Simulation summary

isolated Au atom on substrate-free 1H-MoSe$_{2}$ single layer with two side-by-side through-thickness Se divacancies by RPBE on r²SCAN+rVV10 geometries (remark: not checked against measurements) → E$_{b}$ for penetration through the sheet, from the landing site 1.66 eV